Computed values

ordered Ga0.75Al0.25Sb [P-43m], at 8 GPa by r2SCAN => volume 25.9 Å³/atom
sodium metaborate [Cc] by MACE-MPA-0 (machine-learned potential) => formation energy -2.39 eV/atom; vs measured: NaBO2 (R-3c): formation enthalpy -975.7 kJ/mol (298 K)
ordered Mo0.25W0.75O3 [Pm], +0.8% biaxial strain in the (001) plane by HSE06 => lattice constant a 3.954 Å, lattice constant b 7.449 Å, lattice constant c 7.627 Å, density 6.206 g/cm³, mean distance to the nearest neighbour 1.779 Å, strain normal to the (001) plane -0.699 %
Ge4SSe2Te [C2/m] by r2SCAN => mean distance from the Ge site to its 6 nearest neighbours 2.833 Å
AgCo2BO4 [I-42m] by r2SCAN (remark: not the ground state) => density 6.037 g/cm³, mean distance to the nearest neighbour 1.713 Å, lattice constant a 4.716 Å, lattice constant c 7.433 Å, mean distance from the Co site to its 4 nearest neighbours 1.991 Å
ZrAu2In [Pmmm] by r2SCAN => formation energy -0.43 eV/atom
ordered TiS1.25Se0.75 [Pm] by rVV10 => density of states within about 0.4 eV of the Fermi level 0.316 states/eV per atom
NbV2C [Cmcm] by vdW-DF3-opt2 => formation energy -0.42 eV/atom
KRbIn2As2O [Cm], +2.25% shear strain between [010] and [100] by PET-MAD-S 1.6 (machine-learned potential) => lowest optical phonon at the zone centre (negative if imaginary) 68.10 cm⁻¹
AlBNP [Pmm2], -1.2% uniaxial strain along [001] by LDA => density of states within about 0.2 eV of the Fermi level 0.155 states/eV per atom, mean Fermi velocity 9.007 10⁵ m/s, energy relative to the unstrained cell 1.070 meV/atom, uniaxial stress, positive in tension -2.468 GPa
W6ZnSi [Pm-3] by HSE06 => formation energy 0.07 eV/atom
CaTl2SiSe4 [I-42m] by HSE06 => density 5.738 g/cm³, mean distance to the nearest neighbour 2.617 Å, lattice constant a 8.048 Å, lattice constant c 7.084 Å, mean distance from the Ca site to its 4 nearest neighbours 2.871 Å
SrFe2PAs [I4mm] by r2SCAN => density of states within about 0.2 eV of the Fermi level 0.535 states/eV per atom, shear modulus (Hill average) 53.52 GPa, Young's modulus (Hill average) 134.6 GPa, elastic constant C11 209.0 GPa, elastic constant C12 62.21 GPa, elastic constant C13 66.29 GPa
ordered AgTe0.25S1.75 [P1], +3.6% biaxial strain in the (001) plane by r2SCAN => theoretical smallest direct gap 1.611 eV
CdHg3ZnSe5 [Imm2], at 2 GPa by HSE06 => theoretical band gap 0.62 eV
InAl4Sb5 [Imm2], -1.5% biaxial strain in the (001) plane by r2SCAN => volume 30.0 Å³/atom
titanium orthosilicate [F-43m] by PBEsol => formation energy -2.95 eV/atom
Sc2GeSb [R-3m], on the lattice of Sc2SnSb by r²SCAN+rVV10 => density of states within about 0.2 eV of the Fermi level 0.537 states/eV per atom, mean Fermi velocity 5.174 10⁵ m/s
Na2ScSbS4 [P2/m] by PBEsol => formation energy -1.24 eV/atom
Cs2PtS2 [Immm] by LDA => formation energy -1.09 eV/atom
ordered CdS0.8Se0.2 [R3m] by HISS => theoretical smallest direct gap 2.092 eV
ordered Sn0.125Si0.875 [R3m], -1% biaxial strain in the (0001) plane by MS0 => volume 21.4 Å³/atom
Mg2CdO3 [P42/mmc] by r2SCAN => volume 16.4 Å³/atom
Ta4Mo [R-3m] by r2SCAN => volume 17.5 Å³/atom